{"formula": "bare m-HfO2(-111)", "case": "band of the symmetric C-H stretch of CH3 bonded to Si (the higher in wavenumber of 2 such; one mode per cell) at the reacting site after the step SiMe2(NMe2)2 → SiMe2(NMe2)* + NMe2*, 1.3 nm² surface cell", "xc": "DFT-PBEsol", "remark": "not checked against measurements; the product may have lower forms", "infrared band strength per cell for out-of-plane polarisation [km/mol]": 0.1}
{"formula": "the reaction Co(CO)4* → Co(CO)3* + CO* on Si-terminated CoSi2(111) precovered with 8.1 Cl per nm²", "case": "1.12 nm² cell", "xc": "harmonic transition-state theory on optB88-vdW//rev-vdW-DF2", "remark": "the same calculation in rev-vdW-DF2 missed its lab check on clean surfaces' barriers; the surface itself rearranges; may be too fast, as any rise to the separated fragments isn't counted", "log10 kf(200 °C) in s⁻¹": 1.9, "log10 kf(300 °C) in s⁻¹": 4.0, "log10 kf(400 °C) in s⁻¹": 5.5, "decadic logarithm of the reactive sticking coefficient at 300 °C in the absence of blocking by the layer": -9.0}
{"formula": "aqueous reaction of water with the SiGe model cluster Si(OH)3-Ge(GeH3)3 that breaks the Si–Ge bond", "case": "associative reaction in pure water with 3 more waters included explicitly", "xc": "PBE0-D3(BJ)/SMD//B3LYP-D4", "remark": "this method missed its lab check; the change with temperature is unreliable; ωB97M-V's barriers for Ge and SiGe are far above those from measured etch rates", "common logarithm of the transition-state theory (TST) rate per bond per second in pure water at 80 °C": 2.6, "common logarithm of the transition-state theory (TST) rate per bond per second in pure water at 160 °C": 2.8}
{"formula": "w-AlN", "case": "defect pair of sulfur on the nitrogen site and titanium on the aluminum site, charge +1, spin 1/2, about Cs symmetry, nucleus: N with 3 Al at 1.86 to 1.88 Å and 1 Ti at 1.99 Å, 1.99 Å from the atom with the most spin, mean of 2 alike", "xc": "DD-PBE0 on HSE06 geometries", "¹⁴N isotropic hyperfine coupling constant [MHz]": -2.07, "nitrogen-14 anisotropic hyperfine parameter (A∥ − a)/2 [MHz]": 1.45, "CQ(¹⁴N) [MHz]": -0.71, "∫(ρ↑ − ρ↓) dV over the atom's Voronoi cell [electrons]": 0.027}